quaternary Heusler SnCoFeTi
functional: r2SCAN meta-GGA
modulus of rigidity (G): 93.2 GPa
Young's modulus: 232 GPa
Poisson coefficient: 0.25
crystallographic density Dx: 8.32 g cm⁻³
modulus of hydrostatic compression: 152 GPa
universal anisotropy index (5G_V/GR + KV/KR − 6): 0.14